First-principles data

1. AgCa2GaS4 (silver calcium gallium sulfide) (space group Pmn2_1): PET-MAD-S 1.6 (machine-learned potential) (remark: without LO-TO splitting) highest-frequency Γ mode without LO–TO splitting 352 cm-1
2. Cu6SnMoS8 (space group F-43m): MACE-MPA-0 (machine-learned potential) (remark: without LO-TO splitting) highest-frequency Γ mode without LO–TO splitting 435 cm-1